Formula & Space group & Case & Method & Remark & Result \\
\hline
Sr2AgCuAs2 & P-6m2, hexagonal & - & SevenNet-0 (machine-learned potential) & - & volume 24 Å³/atom \\
V6Ge2P & P-62m & - & r2SCAN-L & - & calculated band gap 0.0 eV \\
Sc6SiGeC2 & Fm-3m, cubic & - & DFT-LDA & - & density of states within about 0.2 eV of the Fermi level 0.477 states/eV per atom \\
TaCr2N & Cmmm, orthorhombic & - & RPA@r2SCAN & - & formation energy -0.4 eV/atom \\
V3Re & Cmmm, orthorhombic & - & PET-OMat-S (machine-learned potential) & - & volume 14 Å³/atom \\
MgZnIn & F-43m, cubic & - & MS2 & - & formation energy -0.1 eV/atom \\
Y2TeSe & P4mm, tetragonal & - & WC & - & density of states within about 0.2 eV of the Fermi level 0.481 states/eV per atom; mean Fermi velocity 5.572 10⁵ m/s \\
Ba2Mn2FeCoP4 & C222, orthorhombic & - & r2SCAN meta-GGA & doubtful: a missing or small moment may come from starting with too little spin, or none & formation energy -0.8 eV/atom \\
CaPdF6 & Fm-3m & on the lattice of SrPdF6 & HSE12s & - & calculated smallest direct gap 4.987 eV \\
KSnFI2 & P21/m, monoclinic & biaxially strained by +3% in the (001) plane & SevenNet-l3i5+D3(BJ) (machine-learned potential) & doubtful: it relaxed to a cell whose proportions differ from the given one's by over 8% & volume 32 Å³/atom \\
aluminum chloride & R-3, rhombohedral & pressure: 3 GPa & DD-RSH-CAM & - & calculated band gap 8.5 eV \\
Mg3STe2 & P-3m1 & - & DFT (PBEsol) & - & hole mass (harmonic mean over directions) 0.321 m_e; shear modulus (Hill average) 35.82 GPa; Young's modulus (Hill average) 88.78 GPa; elastic constant C11 102.8 GPa; elastic constant C12 34.63 GPa \\